crystal & symmetry & theory & result \\
\hline
Ti4Pt5Zn & P4/mmm & r2SCAN & magnitude of the Ti spin magnetic moment with spin-orbit coupling 0.57 Bohr magnetons \\
La2MnIr3Sb4 & P-4m2 & r2SCAN & magnitude of the Mn spin magnetic moment with spin-orbit coupling 3.93 Bohr magnetons; net spin magnetic moment including spin–orbit interaction 3.97 μB per formula unit \\
Hf2TaFe & P4/mmm & r2SCAN & magnitude of the Hf spin magnetic moment with spin-orbit coupling 0.15 Bohr magnetons; magnitude of the Fe spin magnetic moment with spin-orbit coupling 1.26 Bohr magnetons; net spin magnetic moment including spin–orbit interaction 0.53 μB per formula unit \\
K5Np2F12 & P-1 & r²SCAN+U & magnitude of the Np spin magnetic moment with spin-orbit coupling 2.86 Bohr magnetons; net spin magnetic moment including spin–orbit interaction 6.74 μB per formula unit \\
RaRuCl6 & C2/c & r²SCAN+rVV10 & magnitude of the Ru spin magnetic moment with spin-orbit coupling 1.29 Bohr magnetons \\
Yb5Sn3 & P63/mcm & r2SCAN & magnitude of the Yb spin magnetic moment with spin-orbit coupling 0.18 Bohr magnetons; net spin magnetic moment including spin–orbit interaction 0.62 μB per formula unit \\
Fr2Gd4Cu4S9 & C2/m & r2SCAN & magnitude of the Gd spin magnetic moment with spin-orbit coupling 6.93 Bohr magnetons \\
Fe2NiIr3 & Cmmm & r2SCAN & magnitude of the Ni spin magnetic moment with spin-orbit coupling 0.85 Bohr magnetons \\